Calculated properties

Q: What does r²SCAN give for CsKTa2S6 (P1)?
A: The volume is 29.4 Å³/atom.

Q: What does HSE06 give for Ga3GeS3 (R-3m)?
A: The computed band gap is 0.77 eV.

Task: estimate the r²SCAN+rVV10 result for Rb2BrF3 (C2/m).
Answer: energy of formation -2.22 eV/atom

Q: What does LAK give for CuHgSi3As5 (P1)?
A: The computed band gap in LAK is 0.84 eV.

Task: estimate the r²SCAN+rVV10 result for K2Mg2Si2O7 (P-31m).
Answer: net moment 0.00 μB/atom

Task: estimate the r²SCAN result for lithium borofluoride (Cmcm).
Answer: computed band gap 9.83 eV

Task: estimate the r²SCAN+rVV10 result for BaPoO3 (Pnma).
Answer: density 7.80 g/cm³, energy above competing phases -44 meV/atom and cohesive energy 4.68 eV/atom

Task: estimate the r²SCAN result for Sr2TiGeN4 (P4mm).
Answer: volume 14.3 Å³/atom

Q: What does r²SCAN give for ReAlSi (Cmcm)?
A: The net moment is 0.00 μB/atom.

Q: What does PBEsol give for LaIn2Sn (P4/mmm)?
A: The phonon-limited resistivity at 300 K along the best direction is 13.21 μΩ cm, the ratio of the highest to the lowest resistivity by direction is 1.09, the phonon-limited resistivity at 77 K by Ziman's formula is 2.94 μΩ cm, the rise of the phonon-limited resistivity with temperature at 300 K is 0.343 % per K, the Drude lifetime of the electrons at 300 K is 9.0 fs and the plasma energy in PBEsol is 6.22 eV.

Task: estimate the r²SCAN result for Zr2Ru3Sb2 (R3m).
Answer: energy of formation -0.70 eV/atom

Q: What does HSE06 give for Ca2MgGaN3 (Cm)?
A: The computed least direct gap is 2.04 eV.